| crystal | space group | functional | result |
|---|---|---|---|
| Tl2Ni2BrCl5 | P4/mmm, no. 123 | r2SCAN+rVV10 | maximum magnetic moment on an individual atom 1.50 μB; net magnetization 0.00 T; ferromagnetic stabilization energy relative to the lowest competing magnetic order -238 meV per magnetic atom |
| UMn2P2 | I4/mmm, no. 139 | DFT-r2SCAN | maximum magnetic moment on an individual atom 2.94 μB; net magnetization 0.00 T; unsigned degree of spin polarisation at EF 0.0 %; ferromagnetic stabilization energy relative to the lowest competing magnetic order -20 meV per magnetic atom |
| Cs8Mn2S9 | P1, no. 1 | DFT-r2SCAN | maximum magnetic moment on an individual atom 4.10 μB; net magnetization 0.00 T; ferromagnetic stabilization energy relative to the lowest competing magnetic order -144 meV per magnetic atom |
| CoV3O6 | P1, no. 1 | r2SCAN+U | maximum magnetic moment on an individual atom 2.52 μB; net magnetization 0.23 T; ferromagnetic stabilization energy relative to the lowest competing magnetic order -29 meV per magnetic atom |